1. Rh3Te2 in #63: LAK mean density of states in a window of roughly ±0.4 eV centred on EF 0.582 states/eV per atom
2. FeCo2Ni in #25: PBEsol mean density of states in a window of roughly ±0.4 eV centred on EF 1.097 states/eV per atom, spin polarization near EF -40.67 %, maximum spin magnetic moment on a single atom 2.417 Bohr magnetons
3. barium ferroniobate (Ba2FeNbO6) in #123: WC (remark: not the ground state) mean density of states in a window of roughly ±0.4 eV centred on EF 0.229 states/eV per atom, spin polarization near EF -39.31 %, maximum spin magnetic moment on a single atom 3.373 Bohr magnetons
4. HfZrCN in #156, S replacing N, substituted fraction x = 1/9: PBE mean density of states in a window of roughly ±0.4 eV centred on EF 0.309 states/eV per atom
5. palladium monosilicide (PdSi) in #198, As replacing Si, substituted fraction x = 1/16: r2SCAN+rVV10 mean density of states in a window of roughly ±0.4 eV centred on EF 0.352 states/eV per atom
6. Mo6IrAu in #200: RPBE (remark: doubtful: the average over energy may be far from the value at the Fermi level itself, and can even change the other way) mean density of states in a window of roughly ±0.4 eV centred on EF 1.034 states/eV per atom
7. CoNi3Si8 in Pm-3m, neutral Ni vacancy, 24-atom cell: SCAN mean density of states in a window of roughly ±0.4 eV centred on EF 0.241 states/eV per atom
8. Ti2Pd3Si2 in #160: PBE mean density of states in a window of roughly ±0.4 eV centred on EF 0.438 states/eV per atom
9. beta-molybdenum digermanide, neutral missing Ge atom, 27-site supercell: PBEsol mean density of states in a window of roughly ±0.4 eV centred on EF 0.438 states/eV per atom
10. Pd6Ge2Si in #143, Al replacing Ge (9-fold site), substituted fraction x = 1/6: PBE mean density of states in a window of roughly ±0.4 eV centred on EF 0.264 states/eV per atom
11. IrCuAl2 in #67, neutral Cu on the Ir site, 32-site supercell: r2SCAN+SOC mean density of states in a window of roughly ±0.4 eV centred on EF 0.185 states/eV per atom
12. TaWS3Se in #156, Sb replacing Se, substituted fraction x = 1/4: revTPSS (remark: doubtful) mean density of states in a window of roughly ±0.4 eV centred on EF 0.492 states/eV per atom